According to DFT (PBEsol), KNaMg2Si4O10F2 (C2/m) (remark: without LO-TO splitting) has a highest zone-center phonon frequency of 1119 cm-1.
At the HLE17 level, wolframite-type scandium tantalate (P2/c, no. 13) shows a computed smallest direct gap of 4.032 eV.
At the PET-OMAD-S (machine-learned potential) level, Rh2GeSb (Pmc21, no. 26) shows a formation energy of -0.53 eV/atom.
According to OFR2, AuNaGeSe2 (P2/c, no. 13) has a volume of 24.4 Å³/atom.